Relaxed structures from a DFT study of an ordered monolayer of the thiol C4H10S (R-SH → RS* + ½ H2, R = butyl) on bare NiAl(110)

They can include metastable forms, forms that only their symmetry keeps from distorting, and reference structures, such as a clean host or a free molecule. Many lattices were held, and may come from another functional. Learned potentials proposed many of the starting structures, and made any amorphous part.

A slab (8 Al, 4 C, 9 H, 8 Ni and 1 S atoms), relaxed in rev-vdW-DF2 with the first 8 atoms held:
30
Lattice="-2.8575 4.0411 0 -2.8575 -4.0411 0 0 0 30" pbc="T T F"
Ni -2.857 -2.02 1
Al -4.286 0 1
Al -1.429 0 1
Ni -2.857 2.021 1
Al -1.429 -2.021 3.021
Ni -2.857 0 3.021
Ni 0 0 3.021
Al -1.429 2.021 3.021
Ni -2.869 -1.968 5.053
Al -1.429 0.043 5.055
Al -4.285 0.055 5.075
Ni -2.846 2.076 5.061
Ni -2.895 -3.985 7.122
Al -4.284 -1.897 7.087
Ni -2.819 0.07 7.125
Al -4.291 2.003 7.055
S -1.42 0.176 8.915
H -4.095 -1.451 9.562
C -1.315 1.627 10.102
H -2.058 -2.638 10.421
H -2.278 1.622 10.642
C -2.984 -2.614 11.029
H -3.062 -3.6 11.524
H -2.779 -0.533 11.576
C -2.879 -1.51 12.086
H -3.606 2.268 12.474
H -3.819 -1.463 12.667
C -1.699 -1.728 13.033
H -4.661 1.363 13.584
H -1.615 -0.916 13.773

A slab (8 Al, 4 C, 9 H, 8 Ni and 1 S atoms), relaxed in rev-vdW-DF2 with the first 8 atoms held:
30
Lattice="-2.8575 4.0411 0 -2.8575 -4.0411 0 0 0 30" pbc="T T F"
Ni -2.857 -2.02 1
Al -4.286 0 1
Al -1.429 0 1
Ni -2.857 2.021 1
Al -1.429 -2.021 3.021
Ni -2.857 0 3.021
Ni 0 0 3.021
Al -1.429 2.021 3.021
Ni -2.885 -1.976 5.049
Al -4.313 0.055 5.039
Al -1.406 0.031 5.055
Ni -2.814 2.059 5.095
Ni -2.895 0.031 6.919
Ni -2.861 -4.022 7.118
Al -1.433 -1.998 7.059
Al -4.292 -1.922 7.251
S -0.94 0.707 9.069
H -2.157 -1.629 9.716
H -3.775 0.256 9.991
C -2.625 -2.488 10.229
C -4.438 0.609 10.803
H -3.273 -2.088 11.026
H -4.936 -0.284 11.221
H -3.121 2.177 11.461
H -1.863 0.007 11.785
C -3.616 1.293 11.899
C -2.571 0.384 12.538
H -4.299 1.678 12.679
H -3.046 -0.488 13.02
H -1.995 0.917 13.312

A slab (8 Al, 4 C, 9 H, 8 Ni and 1 S atoms), relaxed in rev-vdW-DF2 with the first 8 atoms held:
30
Lattice="5.7149 0 0 0 4.0411 0 0 0 30" pbc="T T F"
Al 1.429 0 1
Al 4.286 0 1
Ni 0 2.021 1
Ni 2.857 2.021 1
Ni 0 0 3.021
Ni 2.857 0 3.021
Al 1.429 2.021 3.021
Al 4.286 2.021 3.021
Ni 5.692 2.005 5.033
Al 1.458 4.012 5.032
Ni 2.873 1.979 5.128
Al 4.263 4.009 5.061
Ni 0.043 4.027 6.911
Al 1.385 1.989 7.107
Ni 2.845 4.029 7.085
Al 4.316 1.967 7.254
S 3.71 3.36 9.088
H 1.986 1.702 9.6
C 2.365 2.604 10.12
H 1.544 3.341 10.158
H 3.661 1.466 11.411
C 2.878 2.242 11.507
H 1.245 0.885 11.94
H 3.364 3.123 11.964
C 1.75 1.745 12.419
H 0.98 2.535 12.507
H 3.001 0.547 13.747
C 2.249 1.351 13.809
H 2.72 2.205 14.319
H 1.426 0.992 14.446

A slab (20 Al, 8 C, 18 H, 20 Ni and 2 S atoms), relaxed in rev-vdW-DF2 with the first 20 atoms held:
68
Lattice="2.8575 8.0821 0 -5.7149 4.0411 0 0 0 30" pbc="T T F"
Ni -2.857 2.021 1
Ni 0 2.021 1
Al -4.286 4.041 1
Al -1.429 4.041 1
Al 1.429 4.041 1
Ni -2.857 6.062 1
Ni 0 6.062 1
Al -1.429 8.082 1
Al 1.429 8.082 1
Ni -2.858 10.103 1
Ni 0 0 3.021
Al -1.429 2.021 3.021
Ni -2.857 4.041 3.021
Ni 0 4.041 3.021
Al -4.286 6.062 3.021
Al -1.429 6.062 3.021
Al 1.429 6.062 3.021
Ni -2.857 8.082 3.021
Ni 0 8.082 3.021
Al -1.429 10.103 3.021
Ni 0.025 2.018 5.044
Al -1.417 4.056 5.02
Al 1.423 4.077 4.999
Ni 0.007 6.091 5.031
Ni -2.891 2.059 5.116
Al -4.286 4.067 5.097
Ni -2.868 6.072 5.058
Al -1.407 8.105 5.055
Al 1.392 8.109 5.083
Ni -2.845 10.138 5.097
Ni -2.9 8.104 6.911
Ni -2.688 4.04 7.03
Ni 0.03 4.082 6.961
Al -1.379 2.062 7.102
Al -1.4 6.082 7.104
Al -4.288 6.189 7.138
Ni 2.716 8.054 7.059
Al 1.384 6.061 7.17
Ni -0.056 8.106 7.168
Al -1.469 10.143 7.226
S -4.264 4.38 8.585
S -0.648 9.085 9.18
H -2.593 7.636 9.342
H -3.338 10.033 9.825
C -2.078 8.301 10.06
H -0.312 2.015 10.289
H 0.971 3.969 10.338
C -4.387 4.661 10.418
H 2.049 8.408 10.388
C -3.059 9.317 10.625
H -3.623 5.418 10.662
H 0.062 6.265 10.708
C -0.08 1.055 10.788
H -4.101 3.699 10.875
H -1.642 7.676 10.858
C 1.382 4.605 11.146
H -2.583 9.914 11.426
C 0.325 5.624 11.566
H -0.598 5.133 11.918
H -4.085 7.974 11.989
H -1.863 2.686 12.193
C -0.272 1.199 12.301
H 0.412 9.092 12.268
H 0.692 6.277 12.377
C -1.675 1.7 12.651
H 0.485 1.894 12.708
H -0.089 0.223 12.788
H -1.809 1.797 13.739

A slab (20 Al, 8 C, 18 H, 20 Ni and 2 S atoms), relaxed in rev-vdW-DF2 with the first 20 atoms held:
68
Lattice="2.8575 8.0821 0 -5.7149 4.0411 0 0 0 30" pbc="T T F"
Ni -2.857 2.021 1
Ni 0 2.021 1
Al -4.286 4.041 1
Al -1.429 4.041 1
Al 1.429 4.041 1
Ni -2.857 6.062 1
Ni 0 6.062 1
Al -1.429 8.082 1
Al 1.429 8.082 1
Ni -2.858 10.103 1
Ni 0 0 3.021
Al -1.429 2.021 3.021
Ni -2.857 4.041 3.021
Ni 0 4.041 3.021
Al -4.286 6.062 3.021
Al -1.429 6.062 3.021
Al 1.429 6.062 3.021
Ni -2.857 8.082 3.021
Ni 0 8.082 3.021
Al -1.429 10.103 3.021
Ni -0.009 1.998 5.037
Al -4.281 4.012 5.041
Al 1.417 8.037 5.045
Ni -2.858 10.067 4.998
Al -1.433 3.992 5.076
Ni -2.841 6.011 5.076
Ni -0.004 6.011 5.089
Al -4.281 8.044 5.058
Al -1.427 8.043 5.073
Ni 0.002 10.06 5.081
Ni -2.93 8.034 7.038
Ni -2.867 12.079 6.976
Al -1.406 1.949 7.111
Ni -2.946 3.995 7.087
Ni 0.074 4.016 7.079
Al -4.306 5.987 7.113
Al -1.425 6.006 7.102
Al 1.47 6.037 7.125
Ni 0.066 8.09 7.077
Al -1.482 10.084 7.088
S -1.438 3.695 8.795
S -1.307 7.614 8.828
H 0.115 1.173 9.664
H 0.692 5.483 9.691
H -2.224 1.808 10.145
H 1.325 7.045 10.243
C -1.416 2.546 10.296
H 0.736 2.653 10.412
C -0.062 1.89 10.49
C 0.592 6.251 10.481
C -0.813 6.815 10.462
H -1.569 6.034 10.642
H -3.349 8.231 11.021
H -1.682 3.202 11.141
H -4.203 3.746 11.097
H -0.943 7.616 11.209
H -2.616 9.734 11.611
C 0.06 1.154 11.828
C 0.928 5.605 11.831
C -3.406 8.991 11.816
C -4.319 4.458 11.932
H -3.476 5.17 11.877
H 2.085 8.516 11.93
H 0.159 4.846 12.069
H 0.871 6.362 12.635
H -0.048 1.872 12.661
H -3.176 8.505 12.778
H -4.228 3.9 12.877

A slab (20 Al, 8 C, 18 H, 20 Ni and 2 S atoms), relaxed in rev-vdW-DF2 with the first 20 atoms held:
68
Lattice="2.8575 8.0821 0 -5.7149 4.0411 0 0 0 30" pbc="T T F"
Ni -2.857 2.021 1
Ni 0 2.021 1
Al -4.286 4.041 1
Al -1.429 4.041 1
Al 1.429 4.041 1
Ni -2.857 6.062 1
Ni 0 6.062 1
Al -1.429 8.082 1
Al 1.429 8.082 1
Ni -2.858 10.103 1
Ni 0 0 3.021
Al -1.429 2.021 3.021
Ni -2.857 4.041 3.021
Ni 0 4.041 3.021
Al -4.286 6.062 3.021
Al -1.429 6.062 3.021
Al 1.429 6.062 3.021
Ni -2.857 8.082 3.021
Ni 0 8.082 3.021
Al -1.429 10.103 3.021
Ni 0.003 2.024 5.029
Ni -0.007 6.035 5.018
Al 1.441 8.061 4.993
Al -4.26 4.037 5.075
Al -1.437 4.03 5.057
Ni -2.862 6.062 5.081
Al -4.281 8.078 5.108
Al -1.458 8.088 5.064
Ni -2.84 10.097 5.1
Ni -0.012 10.089 5.07
Ni 0.061 8.078 6.918
Ni 2.834 8.062 6.953
Al -1.414 1.953 7.084
Ni -2.826 4.03 7.127
Ni -0.036 4.015 7.095
Al -4.295 6.019 7.149
Al -1.401 6.119 7.067
Al 1.384 6.069 7.116
Ni -2.859 8.04 7.158
Al -1.421 10.127 7.261
S -1.382 3.904 8.902
S -2.443 9.091 9.151
H -1.813 1.547 9.476
H -0.342 7.936 9.494
H -4.997 6.014 9.711
C -1.373 2.4 10.021
C -1.162 8.232 10.174
H -2.143 6.303 10.264
H 2.371 8 10.493
C -0.005 2.02 10.551
H -2.07 2.666 10.832
H -3.723 4.163 10.823
H 0.21 5.966 10.943
H -0.787 9.002 10.868
C -1.672 7.029 10.952
C -0.071 0.642 11.219
H 0.377 2.79 11.245
C -4.416 4.196 11.68
C -0.503 6.361 11.692
H -2.453 7.346 11.669
H -0.774 0.674 12.072
H -4.475 3.185 12.116
H -1.468 4.446 12.09
H 0.048 7.129 12.266
H -3.984 4.869 12.439
C -0.935 5.24 12.635
H -0.066 4.782 13.134
H -1.612 5.617 13.419
